Calculated properties

Within GGA-PBEsol, Cd2AlBiO6 [R3] is found to have an isotropic shear modulus μ (Hill approximation) of 46.58 GPa, a polycrystalline Young's modulus (Hill) of 126.0 GPa, a C11 of 258.4 GPa, a C12 of 129.2 GPa and a C13 of 90.44 GPa.